Calculated properties

crystal & system & functional & remark & core-level C 1s binding-energy shift (relative to C bonded to 3 H and C in gaseous Ru(EtCp)2) [eV] & initial-state part of the C 1s shift (relative to C bonded to 3 H and C in gaseous Ru(EtCp)2) [eV] & final-state (screening) part of the C 1s shift (relative to C bonded to 3 H and C in gaseous Ru(EtCp)2) [eV] \\
\hline
bare (0001) surface of α-Al2O3 & C atom (bonded to 3 H and C; 2.7 Å above the adsorbate-free surface's top heavy atom) of intact adsorbed Ru(EtCp)2, surface concentration Γ = 0.73 nm⁻² & r2SCAN ΔSCF on r2SCAN+rVV10 geometries & not checked against measurements & 0.39 & 1.46 & -1.07 \\